First-principles data

When vacancy-mediated antimony diffusion in TiAlN2 (I41/amd) (ordered compound, not a random alloy, X_N–V_N pair (X = migrating atom)) is calculated with optB86b-vdW on r²SCAN geometries (remark: not checked against measurements), the Eb(solute–vacancy), with Eb > 0 for attraction is 0.98 eV.
When vacancy-mediated hafnium diffusion in titanium carbide (Fm-3m) (Ti-site substitutional–vacancy pair, vacancy also on the Ti site) is calculated with RPBE on r²SCAN geometries (remark: not checked against measurements), the Eb(solute–vacancy), with Eb > 0 for attraction is 0.10 eV.
We ran optB86b-vdW on r²SCAN geometries on vacancy-mediated beryllium diffusion in Mo3Al (Pm-3n) (begun from Be on an Mo site and an Mo vacancy, lowest pair configuration with Be relocated to an Al site) (remark: not checked against measurements; the host rearranges differently round the pair and the lone vacancy) and found that its Eb(solute–vacancy), with Eb > 0 for attraction is 0.70 eV.
We ran PBEsol on r²SCAN geometries on vacancy-mediated nickel diffusion in RuTi (Pm-3m) (Ti-site substitutional–vacancy pair, vacancy also on the Ti site) (remark: not checked against measurements) and found that its Eb(solute–vacancy), with Eb > 0 for attraction is -0.25 eV.
We ran DFT (r2SCAN) on vacancy-mediated gold diffusion in tantalum nitride (P-62m) (Ta-site substitutional–vacancy pair, vacancy also on the Ta site) (remark: not checked against measurements; may not be converged with the cell's size) and found that its Eb(solute–vacancy), with Eb > 0 for attraction is 0.32 eV.
We ran RPBE on r²SCAN geometries on Ni migration by the vacancy mechanism in IrAl (Pm-3m) (on Al's site, paired with a vacancy of Al) (remark: not checked against measurements; may not be converged with the cell's size) and found that its Eb(solute–vacancy), with Eb > 0 for attraction is -0.27 eV.
When Os migration by the vacancy mechanism in Ta2N (P-31m) (on Ta's site, paired with a vacancy of Ta) is calculated with RPBE on r²SCAN geometries (remark: not checked against measurements), the Eb(solute–vacancy), with Eb > 0 for attraction is 0.60 eV.
When vacancy-mediated platinum diffusion in rhodium aluminide (Pm-3m) (Al-site substitutional–vacancy pair, vacancy also on the Al site) is calculated with DFT (r2SCAN) (remark: not checked against measurements), the Eb(solute–vacancy), with Eb > 0 for attraction is -0.14 eV.
When vacancy-mediated bismuth diffusion in tantalum carbide (Fm-3m) (Ta-site substitutional–vacancy pair, vacancy also on the Ta site) is calculated with PBEsol on r²SCAN geometries (remark: not checked against measurements), the Eb(solute–vacancy), with Eb > 0 for attraction is 0.14 eV.
We ran optB86b-vdW on r²SCAN geometries on vacancy-mediated gallium diffusion in hafnium carbide (Fm-3m) (C-site substitutional–vacancy pair, vacancy also on the C site) (remark: not checked against measurements) and found that its Eb(solute–vacancy), with Eb > 0 for attraction is 0.06 eV.
We ran PBEsol on r²SCAN geometries on vacancy-mediated zinc diffusion in rhodium silicide (Pnma) (Si-substitutional, in a pair with V_Si, axes chosen so that c > a > b) (remark: not checked against measurements) and found that its Eb(solute–vacancy), with Eb > 0 for attraction is 0.08 eV.
When vacancy-mediated lanthanum diffusion in pentatitanium trisilicide (P63/mcm) (Ti-site substitutional–vacancy pair, vacancy also on the Ti site) is calculated with optB86b-vdW on r²SCAN geometries (remark: not checked against measurements), the Eb(solute–vacancy), with Eb > 0 for attraction is 0.58 eV.